DFT results

With r2SCAN, we obtain for Ca₂MgIn₉ (space group P4/mmm) a plasma frequency of 6.59 eV, a rms Fermi velocity of 9.83 ×10⁵ m/s, a resistivity times mean free path of 11.8 ×10⁻¹⁶ Ω m², a lowest plasma frequency of 5.98 eV, a highest plasma frequency of 6.87 eV and a resistivity times mean free path along best axis of 11.1 ×10⁻¹⁶ Ω m². Calculations on Sr2LuSbO6 (space group R-3) with r2SCAN yield an electron density of states mass of 0.40 m_e, an effective density of conduction states at 300 K of 6.3e+18 per cm³, a distance to the next conduction band of 2.00 eV, a hole mass of 1.7 m_e, a hole density of states mass of 4.6 m_e and an effective density of valence states at 300 K of 2.5e+20 per cm³. Calculations on Cu₂ZnSiSe₂S₂ (space group C2) with GW (G0W0 from r²SCAN) yield a quasiparticle weight at valence top of 0.72 and a quasiparticle weight at conduction bottom of 0.79. Calculations on Nb₂VAu (space group P4/mmm) with r2SCAN yield an elastic constant (C11) of 260 GPa, an elastic constant (C12) of 146 GPa, an elastic constant (C13) of 161 GPa, an elastic constant (C33) of 216 GPa, an elastic constant (C44) of 26.7 GPa and an elastic constant (C66) of 46.0 GPa. Experimentally, TlBr (cubic, Pm-3m) has an electron mass of 0.5 m_e (polaron). Calculations on rock-salt TlBr (space group Fm-3m) with r²SCAN+rVV10 yield an electron effective mass of 0.33 m_e. With r2SCAN, we obtain for MnFeRuGa (space group Cm) an electrons per atom (filled shells, Mn 3d) of 5.6, a band centre from the Fermi level (filled shells, Mn 3d) of -2.68 eV, an electrons per atom (filled shells, Fe 3d) of 6.7, a band centre from the Fermi level (filled shells, Fe 3d) of -2.76 eV, an electrons per atom (filled shells, Ru 4d) of 7.5 and a band centre from the Fermi level (filled shells, Ru 4d) of -2.50 eV. With r2SCAN, we obtain for Sc₆GaAs₂Se₃ (space group C2/m) a field gradient Vzz (Ga) of 4.90 ×10²¹ V/m², a field gradient's asymmetry (Ga) of 0.36, a quadrupole coupling size (Ga) of 20.3 MHz, a highest NQR line (Ga) of 10.3 MHz, a field gradient Vzz (As) of 0.51 ×10²¹ V/m² and a field gradient's asymmetry (As) of 0.45. Calculations on Ga₂SbS₄ (space group P4/nnc) with r2SCAN yield an electron density of states mass of 6.1 m_e, an effective density of conduction states at 300 K of 3.8e+20 per cm³, a distance to the next conduction band of 0.00 eV, a hole mass of 2.4 m_e, a hole density of states mass of 3.8 m_e and an effective density of valence states at 300 K of 1.9e+20 per cm³. Calculations on mooihoekite Cu₉Fe₉S₁₆ with r2SCAN yield a magnetisation of 0.062 T and a spin polarisation at Fermi level of 46 %. Calculations on Pd₂Au₂In₃ (space group Cmmm) with r2SCAN yield a width of hyperbolic range of 0.00 eV and a mean interband ε2 from 800 to 2500 nm of 35. With r2SCAN, we obtain for PtAu₂Ga₂Sn₂ (space group C2/m) a resistivity times mean free path along worst axis of 18.9 ×10⁻¹⁶ Ω m². Calculations on Ta₂VSb (space group Ama2) with r2SCAN yield a field gradient Vzz (V) of -3.81 ×10²¹ V/m², a field gradient's asymmetry (V) of 0.22, a quadrupole coupling size (V) of 4.79 MHz, a highest NQR line (V) of 1.02 MHz, a field gradient Vzz (Sb) of -2.51 ×10²¹ V/m² and a field gradient's asymmetry (Sb) of 0.83.